Calculated properties

compound & symmetry & case & method & computed largest gap near EF [eV] & computed electronic gap between occupied and empty levels [eV] \\
\hline
GeHf2O6 & C222 & substitutional nitrogen impurity at the oxygen site (next to 2 Hf), 4.17% N substitution & GGA-PBE & 2.724 & 0.505 \\
InGa2P3 & Cm & As substituting for P (next to 3 Ga and 1 In), under -3.6% of biaxial strain in the (11-20) plane ({110} on the underlying cubic axes), 1 in 12 & HSE06@PBE & 1.384 & 1.384 \\